DFT results

We ran AM05 on substitutional vanadium on the titanium site in rutile titanium(IV) oxide (space group #136) (1 out of 8) and found that its total spin magnetic moment of the cell is 1 Bohr magnetons and its largest local magnetic moment (spin contribution) is 0.755 Bohr magnetons.

When neutral V$_{Sb}$ in cubic aluminium antimonide (32-atom host supercell) is calculated with r2SCAN meta-GGA (remark: doubtful), the total spin magnetic moment of the cell is 1 Bohr magnetons.

When neutral V$_{Ge}$ (site 1 of 3) in Sn$_{5}$SiGe$_{6}$ (space group #157) (36-atom host supercell) is calculated with r2SCAN meta-GGA (remark: doubtful), the total spin magnetic moment of the cell is 0.314 Bohr magnetons and the largest local magnetic moment (spin contribution) is 0.117 Bohr magnetons.

When Si$_{Al}$ (site 1 of 5) in Al$_{5}$Cu$_{2}$NiCo$_{2}$ (space group #99) (doped with 20% silicon) is calculated with AM05 (remark: doubtful), the total spin magnetic moment of the cell is 0.138 Bohr magnetons and the largest local magnetic moment (spin contribution) is 0.173 Bohr magnetons.

We ran DFT-LDA on Fe substituting for Ti (site 2 of 2) in hexagonal BaTiO3 (space group P63/mmc) (1 in 6) and found that its total spin magnetic moment of the cell is 2.001 Bohr magnetons and its largest local magnetic moment (spin contribution) is 1.716 Bohr magnetons.

We ran DFT (PBEsol) on neutral Ga$_{As}$ (site 1 of 5) in ordered Ga$_{0.6}$Al$_{0.4}$As (space group #160) (40-atom host supercell) (remark: doubtful) and found that its total spin magnetic moment of the cell is 0.144 Bohr magnetons and its largest local magnetic moment (spin contribution) is 0.013 Bohr magnetons.

We ran r2SCAN meta-GGA on neutral V$_{Y}$ (site 2 of 2) in NbTaY$_{2}$O$_{8}$ (space group #5) (24-atom host supercell) and found that its total spin magnetic moment of the cell is 3 Bohr magnetons and its largest local magnetic moment (spin contribution) is 0.597 Bohr magnetons.

When neutral H$_{i}$ in B3 beryllium selenide (54-atom host supercell) is calculated with DFT-LDA (remark: doubtful: the moment doesn't fit the electron count, so bands are partly filled on this k-mesh), the total spin magnetic moment of the cell is 0.749 Bohr magnetons and the largest local magnetic moment (spin contribution) is 0.161 Bohr magnetons.